According to AM05, Fe [R-3m] has a density of states within about 0.2 eV of the Fermi level of 1.251 states/eV per atom and a mean Fermi velocity of 3.142 10⁵ m/s.
At the PBEsol level, the (0 1 0) face of Ti2CoNiSi2 [Pmc21, No. 26] (6.9 Å film) shows a density of states within about 0.2 eV of the Fermi level of 0.943 states/eV per atom.
According to HSE06, In2Sn7 [P-31m, No. 162] has a density of states within about 0.2 eV of the Fermi level of 0.410 states/eV per atom.
At the r²SCAN+SOC level, the (1 0 0) face of CaPt2GaSn [P4/nmm, No. 129] (8.5 Å film) shows a density of states within about 0.2 eV of the Fermi level of 0.507 states/eV per atom.
At the HSE06 level, the (1 0 0) face of BaPtIn3 [P4/nmm, No. 129] (4.8 Å film) (remark: doubtful) shows a density of states within about 0.2 eV of the Fermi level of 0.448 states/eV per atom.
According to HSEsol, Zr5Cu2Al [I4/mmm, No. 139] has a density of states within about 0.2 eV of the Fermi level of 0.651 states/eV per atom.
At the LDA level, the (10-10) surface of Ru2IrO6 [P-3m1] (11.9 Å film) shows a density of states within about 0.2 eV of the Fermi level of 0.468 states/eV per atom.
According to WC, the (10-10) face of Ca2LaGa6 [P6/mmm, No. 191] (6.4 Å film) has a density of states within about 0.2 eV of the Fermi level of 0.893 states/eV per atom.